DFT results

Crystal, Space group, System, Method, Remark, Result, experiment
monoclinic lutetium tantalum sulfide (LuTaS4), C2/c, +0.5% uniaxial strain along [001], DFT (PBEsol), -, volume per atom 20.3 A^3/atom, -
rhombohedral Cd2Zn3S3Se2, R3m, -, M08-SO, -, calculated lowest direct band-gap energy E_dir 3.477 eV, -
polar orthorhombic HfO2, Pca2_1, -, DFT (r2SCAN), without LO-TO splitting, highest optical phonon frequency at Γ 742 cm-1, "HfO2 (monoclinic, P21/c): highest zone-centre phonon = 774 cm⁻¹ (highest Raman-active mode, Raman spectroscopy)"
tetragonal intermetallic PtNi2Al, I-4m2, -, RPA@r²SCAN, doubtful: it includes the strain energy of another functional's geometry, formation energy per atom -0.53 eV per atom, -